First-principles data

AlGaB2P4 [P-42m] by GGA-PBEsol (remark: doubtful: the cell and its end members may not have kept one structure) => mixing energy relative to AlGa3P4 and AlB3P4 in the P-43m structure 65.62 meV atom⁻¹
MnRh2O4 [Fd-3m], neutral Mn vacancy, 28-atom cell by r²SCAN => largest atomic spin magnetic moment 4.383 μ_B
matlockite-type BaFCl [P4/nmm], S substituting for Cl, 1 in 8 by GGA-PBE => total spin moment per cell 1 μ_B
alpha-zinc chloride, (1 1 0) slab, 8.3 Å film by HSE06@PBE => calculated energy gap 5.19 eV
tin disulfide (SnS2) [Fd-3m], (0 0 1) slab, 5.3 Å film by GGA-PBE => surface energy σ 0.28 J/m^2
SnGe3C4, atomically thin sheet by GGA-PBE => ionization potential 4.78 eV
Nb2W2S5Se3 [P3m1], neutral antisite S on the Se sublattice (SSe) (site 2 of 3), 48-atom cell by PBE+D3(BJ) => DOS near E_F (about ±0.4 eV) 0.367 states/eV per atom
SnSi2S6 [C2] by MACE-MPA-0 (machine-learned potential) => Debye temperature derived from elastic moduli 259.6 K
marcasite iron disulfide, As-on-S substitution (AsS), 1 in 16 by DFT-LDA => lattice parameter along the a axis 4.395 Å, unit-cell parameter b 5.338 Å, lattice parameter c 3.316 Å, average distance from the dopant site to its 4 nearest neighbors 2.285 Å, atomic volume change ΔΩ/Ω_0 1.315 %
Ca2NBr [R-3m], (11-20) surface, 5.5 Å film by PBE+D3 (remark: doubtful: it includes the strain energy of another functional's geometry) => surface energy σ 1.08 J/m^2
MgZnSe2 [P3m1] by PET-OMAD-S (machine-learned potential) => polycrystalline shear modulus in the Voigt-Reuss-Hill approximation 17.77 GPa, polycrystalline Young's modulus (Hill) 47.97 GPa, elastic stiffness c11 78.66 GPa, elastic stiffness c12 43.48 GPa, elastic stiffness c13 35.55 GPa, elastic stiffness c33 92.53 GPa
Ti3Ni [Pm-3m] by GGA-PBE => mean atomic volume 15.2 A^3/atom
PtLiAgH2 [C2/c] by PET-OMat-S (machine-learned potential) => mean atomic volume 11.3 A^3/atom
Mg6SiGe2 [Immm], (0 0 1) slab, 20.2 Å film by HSE06@PBE (remark: doubtful: the step to a band edge, which was taken from another method's bands, may not hold here) => E_vac − E_CBM 3.50 eV
Hg2ZnCdTe4 [I-42m] by Stillinger-Weber (force field) => mean atomic volume 32.4 A^3/atom
chalcopyrite zinc tin phosphide [I-42d], (1 1 0) slab, 7.9 Å film by MS2 (remark: doubtful: it includes the strain energy of another functional's geometry) => surface energy σ 0.80 J/m^2